Computed values

Y7Ga3N2 in P2/m, Cd substituting for Ga (16-fold site), 1 in 6 / r2SCAN / energy of substitution 0.56 eV
2H-GaP, Se_Ga defect, 1 in 24 / r2SCAN+D3(BJ) / M_tot per cell 1 Bohr magnetons / maximum site-projected spin moment 0.199 Bohr magnetons
Ga4Pt3MnY2 in P-4m2, tetragonal, Ga_Pt⁰ defect (5-fold site), 30-atom cell / PBEsol / average nearest-neighbor outward relaxation at the defect site 0.001 Å / largest displacement of a host atom 0.047 Å
CrCuO2 in Cmcm, orthorhombic, V_Cu⁰ defect, 32-atom cell / PBEsol+DMFT / largest local d moment surviving at long times in the paramagnet 2.889 Bohr magnetons / largest instantaneous d-shell magnetic moment 3.043 Bohr magnetons
ZnFe4Hf5 (101) surface in P4/mmm, tetragonal, 12.2 Å film / HSE06 / near-Fermi-level density of states (DOS, window half-width ≈ 0.2 eV) 0.439 states/eV per atom
CrU2N3 (010) surface in Immm, orthorhombic, 3.7 Å film / r2SCAN / workfunction 2.65 eV
MnFe6Ge6 in P6/mmm, Ga substituting for Ge (site 1 of 3), 5.56% Ga / PBEsol / lattice parameter a 4.928 Å / cell parameter along the c axis 7.906 Å / mean distance between the dopant and its 6 nearest neighbours 2.445 Å / volume change per atom 0.149 %
IrCoCr2C in C2/m, monoclinic / PBEsol / average distance between Ir and its 12 nearest neighbours 2.629 Å / average distance between Co and its 12 nearest neighbours 2.621 Å
LiSeAsS in Cm, (010) surface, 13.2 Å film / PBEsol / nearest-neighbor distance averaged over all atoms 2.356 Å / film thickness (nucleus to nucleus) 10.60 Å / minimum distance between any two atoms 2.179 Å
KAs in P212121, orthorhombic, V_K⁰ defect (5-fold site), 32-atom cell, K-rich / LDA (remark: doubtful: it includes the strain energy of another functional's geometry) / defect formation enthalpy ΔHf 1.71 eV
CaIrSn in P31m, neutral Ir vacancy (next to 6 Ca and 3 Sn), 27-atom cell / PBEsol / near-Fermi-level density of states (DOS, window half-width ≈ 0.4 eV) 0.501 states/eV per atom
IrO2 in P42/mnm, tetragonal, S_O defect, 1 in 16 / r2SCAN / lattice parameter a 4.551 Å / cell parameter along the c axis 3.191 Å / mean distance between the dopant and its 3 nearest neighbours 2.116 Å / volume change per atom 3.770 %